Q: What does r2SCAN give for HfNbV₂O₈ (Pmmm) (remark: doubtful: it includes the strain energy of another functional's geometry)?
A: The energy of mixing ΔE_mix (reference states: HfV₃O₈ and HfNb₃O₈, both in space group Pmmm) is -66.07 meV/atom.

Q: What does r2SCAN give for HfNb₂VO₈ (Pmmm) (remark: doubtful: it includes the strain energy of another functional's geometry)?
A: The energy of mixing ΔE_mix (reference states: HfV₃O₈ and HfNb₃O₈, both in space group Pmmm) is -67.33 meV/atom.